Au1 O1 Y1 (P4/nmm), (100) facet, d_slab = 9.5 Å by HISS+SOC → theoretical E_gap 0.3 eV